Computed values

Calculations on Si4C3Ge [Amm2, orthorhombic] (+2.4% uniaxial deformation along [010]) with optB88-vdW yield a D(E) averaged from about 0.2 eV below to about 0.2 eV above E_F of 0.102 states/eV per atom.
Calculations on Fe3Mo3Ge2 [Pmmm, orthorhombic] (-4.5% uniaxial deformation along [100]) with PBE yield a D(E) averaged from about 0.2 eV below to about 0.2 eV above E_F of 0.852 states/eV per atom, a spin polarization around the Fermi energy of -26.45 %, a maximum atom-resolved spin moment of 2.295 Bohr magnetons, a strain energy of 7.490 meV per atom and a tension-positive uniaxial stress of -4.016 GPa.
With AM05, we obtain for ScHf3N4 [Pm-3m, cubic] (in the unit cell of Hf3TiN4) a D(E) averaged from about 0.2 eV below to about 0.2 eV above E_F of 0.248 states/eV per atom.
Calculations on ordered Zr0.5Ti0.5H [Pmmm, orthorhombic] with LAK yield a D(E) averaged from about 0.2 eV below to about 0.2 eV above E_F of 0.448 states/eV per atom and a mean Fermi speed of 3.362 10⁵ m/s.